Simulation summary

Within rev-vdW-DF2, Si3H8* → SiH3SiH2SiH2* + H*, Co/Si-terminated CoSi(100), 3.2 Me-amd nm⁻² precoverage (1.56 nm² cell, Me-amd: N,N'-dimethylacetamidinate) (remark: the layer has a lower arrangement that the search missed) is found to have a length of the breaking Si-H bond in the transition state of 2.02 Å, a magnitude of the TS imaginary frequency with the slab atoms held fixed of 962 cm⁻¹, a q_ads(TS), net Bader charge of -0.51 e and a ΔE_ZPE‡ for the forward reaction of -0.07 eV.

Si2H6(ads) → SiH3SiH2(ads) + H(ads) on TaSi2(10-12) (Si termination, F precoverage 15.7 nm⁻²) (surface cell area 1.53 nm²) was studied in rev-vdW-DF2 (remark: the layer has a lower arrangement that the search missed; the surface itself rearranges; counts from the reactant's rearranged layer; the search may have missed a lower arrangement of the layer; may include a further rebuilding of the surface), where its length of the breaking Si-H bond in the transition state equals 2.11 Å, its magnitude of the TS imaginary frequency with the slab atoms held fixed equals 627 cm⁻¹, its q_ads(TS), net Bader charge equals -0.15 e and its ΔE_ZPE‡ for the forward reaction equals -0.05 eV.

the reaction SiH(CH3)3* → Si(CH3)3* + H* on Ru(0001) precovered with 11.8 F per nm² (1.02 nm² cell) was studied in rev-vdW-DF2 (remark: the barrier may be too high, as the path starts above the reactants' lowest state), where its length of the breaking Si-H bond in the transition state equals 2.46 Å, its magnitude of the TS imaginary frequency with the slab atoms held fixed equals 38 cm⁻¹, its q_ads(TS), net Bader charge equals 0.42 e and its ΔE_ZPE‡ for the forward reaction equals -0.04 eV.

Within rev-vdW-DF2, the reaction Si3H8* → SiH3SiHSiH3* + H* on Si-terminated CoSi2(111) precovered with 3.4 acac per nm² (1.49 nm² cell, acac: acetylacetonate) (remark: the layer has a lower arrangement that the search missed; the barrier may be too high, as the path starts above the reactants' lowest state; the surface itself rearranges; the layer rearranges into a higher form than its reference, and a lower one may exist; the barrier may be too low, as DFT didn't follow the whole path) is found to have a length of the breaking Si-H bond in the transition state of 1.82 Å, a magnitude of the TS imaginary frequency with the slab atoms held fixed of 236 cm⁻¹, a q_ads(TS), net Bader charge of -0.61 e and a ΔE_ZPE‡ for the forward reaction of -0.11 eV.

Si3H8(ads) → SiH3SiH2SiH2(ads) + H(ads) on Mo3Si(110) (Si termination, Cl precoverage 8.9 nm⁻²) (surface cell area 1.35 nm²) was studied in rev-vdW-DF2 (remark: the barrier may be too high, as the path starts above the reactants' lowest state; the saddle has no imaginary mode on a rigid slab; the layer rearranges into a higher form than its reference, and a lower one may exist; the barrier may be too low, as DFT didn't follow the whole path), where its length of the breaking Si-H bond in the transition state equals 1.86 Å, its q_ads(TS), net Bader charge equals -0.10 e and its ΔE_ZPE‡ for the forward reaction equals -0.01 eV.